WSbOF9 (P4/n) was studied in r2SCAN+rVV10, where its magnetic moment equals 0.0 μB/atom.